NaBaMgGeN3 [C2/m, #12] by HSE06 => calculated band gap 2.9 eV
Ag5Mn4Ga5CrTe15 [Cm] by HSE06 => formation energy -0.5 eV per atom
cubic Laves phase LuCo2 [Fd-3m], (210) surface by r2SCAN => surface energy 1.9 J/m²
gallium vanadate [C2/m, #12] by r2SCAN+U, of the electrons alone, at long wavelengths => birefringence 0.346, refractive index 2.254